First-principles data

| formula | theory | remark | volumetric mass density [g/cc] | average coordination number | average nearest-neighbor bond length [angstrom] | formation energy relative to the pure elements [eV atom⁻¹] |
|---|---|---|---|---|---|---|
| a-Co–Fe–Hf (50 at.% Co, 40 at.% Fe and 10 at.% Hf) | r²SCAN | a learned potential made the glass | 9.354 | 12.6 | 2.611 | -0.000818 |